When CuInSiTe4 (I-4, #82) is calculated with r2SCAN meta-GGA, the heat of formation is -0.25 eV per atom. When MgO (F-43m) is calculated with r2SCAN meta-GGA, the magnetic moment per atom is 0.00 μB/atom. When LiNbO3-type ZnTiO3 (R3c) is calculated with r2SCANh, the magnetic moment per atom is 0.00 μB/atom. When Ag2Ga2TeS3 (C2) is calculated with HSE06 hybrid DFT, the theoretical Eg (direct) is 1.97 eV. When ThB4O8 (C2/c, #15) is calculated with HSE06 hybrid DFT, the lattice thermal conductivity along the a axis at room temperature from the Boltzmann transport equation with HSE06 is 10.47 W m⁻¹ K⁻¹, the κph,b (300 K, HSE06 BTE) is 10.78 W m⁻¹ K⁻¹, the κL along c at room temperature (HSE06, phonon BTE) is 12.31 W m⁻¹ K⁻¹, the κ-weighted median phonon MFP (HSE06, BTE, 300 K) is 41.2 nm, the isotopically pure mean κL at room temperature (HSE06, BTE) is 11.21 W m⁻¹ K⁻¹ and the 4-phonon scattering normalised by total scattering for heat-transporting modes at room temperature (phonon Boltzmann equation, HSE06 hybrid DFT) is 4.0 %. We ran r2SCAN meta-GGA on CuPt-ordered Ga0.5Al0.5As (R3m, #160) and found that its EPC constant λ at a p-type doping level of 0.1 holes/atom (r2SCAN) is 0.36, its logarithmic average phonon frequency ω_log at 0.1 holes per atom in r2SCAN is 17.3 meV, its r2SCAN-based critical temperature for superconductivity in anisotropic theory under p-type doping of 0.1 holes per atom is 0.3 K and its r2SCAN Tc for p-type doping of 0.1 holes per atom is 0.3 K. We ran r2SCAN, with independent particles on YAuGe (P63mc, #186) and found that its optical constant k of the film at 193 nm is 2.06, its film RI at 193 nm is 1.43 and its film thickness required to reach an optical density of 3 at 193 nm is 53 nm. We ran Boltzmann equation in PET-MAD, on a structure that the potential relaxed and DFT didn't on CdSnP2 (I-42d, #122) (temperature: 300) and found that its mean lattice thermal conductivity κL at room temperature (BTE, machine learning potential) is 17.62 W m⁻¹ K⁻¹, its largest principal value of the lattice thermal conductivity tensor at room temperature (machine learning interatomic potential, phonon BTE) is 17.79 W m⁻¹ K⁻¹, its lattice contribution to the thermal conductivity at room temperature, minimized over direction (Boltzmann equation, ML interatomic potential) is 17.53 W m⁻¹ K⁻¹, its MLIP-based Boltzmann-transport lattice thermal conductivity anisotropy (highest/lowest direction) at room temperature is 1.01, its Tr(κL)/3 of the isotope-pure crystal at room temperature from the phonon Boltzmann equation with an ML interatomic potential is 18.49 W m⁻¹ K⁻¹ and its MLIP-BTE average phonon linewidth normalized by frequency at room temperature is 0.50 %. Measurements on it find a thermal conductivity of 14 W/(m K) (chalcopyrite, 300 K). We ran optB86b-vdW on Zr2CN (R-3m, #166) and found that its magnetic moment per atom is 0.00 μB/atom. When K2WSe4 (Pnma) is calculated with HSE06 hybrid DFT, the theoretical Eg (direct) is 1.81 eV. We ran r2SCAN+U on SrCu(PO4)F (P212121) and found that its bulk modulus is 89 GPa. We ran HSE06+D3 on As2Te2Se (R-3m, #166) and found that its theoretical band gap is 0.70 eV. Measurements on As2Te2Se (amorphous) find an optical gap of 1.2 eV (absorption gap extrapolated to 0 K). We ran an index that was given by hand on Ba3NiO5 (I4/mcm, #140) (gap: HSE06) (remark: with an index that was given by hand) and found that its mask-induced best-focus difference between two pitches is 15.9 nm, its film thickness required to reach an optical density of 3 at 193 nm is 236 nm, its dense L/S contrast of the mask is 100 %, its film RI at 193 nm is 1.63 and its optical constant k of the film at 193 nm is 0.45. When Sc5ZrC4 (C2/m, #12) is calculated with r2SCAN meta-GGA, the rigidity modulus is 86 GPa and the E is 207 GPa. We ran r2SCAN with the coupling to phonons on Sc4ZrN5 (I4/m, #87) (spin-orbit: if heavy) and found that its γ (r2SCAN, with SOC correction if any) is 4.18 mJ/(mol K²). We ran r2SCAN+rVV10 on alpha-V2O5 and found that its lattice thermal conductivity along the a axis at room temperature from the Boltzmann transport equation with r2SCAN is 10.85 W m⁻¹ K⁻¹, its r2SCAN lattice thermal conductivity κL in the b direction at room temperature from the phonon Boltzmann equation is 6.11 W m⁻¹ K⁻¹, its κph ∥ c (300 K, BTE, r2SCAN) is 3.68 W m⁻¹ K⁻¹, its MFP below which phonons contribute 50% of κ_lat at room temperature (r²SCAN, BTE) is 14.2 nm, its κL (avg., isotopically pure, 300 K, r2SCAN-BTE) is 6.89 W m⁻¹ K⁻¹ and its fractional four-phonon contribution to the inverse lifetime of heat-carrying phonons at room temperature from Boltzmann transport theory at the r2SCAN level is 13.8 %. As measured, it has a thermal conductivity of 4.4 W/(m K) (298 K).